First-principles data

| crystal | case | method | remark | Ga 2p3/2 binding energy (referenced to the vacuum level of the adsorbate-free surface, calibrated to one measured line) [eV] |
|---|---|---|---|---|
| bare GaN (10-10) substrate | surface Ga atom (bonded to 3 N, and to Cl of the adsorbate; level with the adsorbate-free surface's top heavy atom; one of 2 alike) beside intact adsorbed AlCl3, 1.01 nm⁻² coverage | PBEsol ΔSCF on r2SCAN+rVV10 geometries | its lab check passed, but had no case like this; its calibration, in a metal, may not carry over; at best metastable, as a reacted form is lower | 1121.78 |